Calculated properties

At the r2SCAN level, orthorhombic NdCoAl4 [Pmma] shows a small-sphere absorption in water over the 400–700 nm range of 11 μm²/μm³ and a small-sphere absorption in water over the 700–1350 nm range of 3.0 μm²/μm³.

According to r2SCAN, rhombohedral La4Zn3 [R-3m] has a small-sphere absorption in water over the 400–700 nm range of 19 μm²/μm³ and a small-sphere absorption in water over the 700–1350 nm range of 5.8 μm²/μm³.

According to r2SCAN, monoclinic ordered Sc3CSe0.5S1.5 [C2/m] has a small-sphere absorption in water over the 400–700 nm range of 9.8 μm²/μm³ and a small-sphere absorption in water over the 700–1350 nm range of 14 μm²/μm³.

At the r2SCAN level, monoclinic Pd4Cu2Ag3 [C2/m] shows a small-sphere absorption in water over the 400–700 nm range of 21 μm²/μm³ and a small-sphere absorption in water over the 700–1350 nm range of 5.0 μm²/μm³.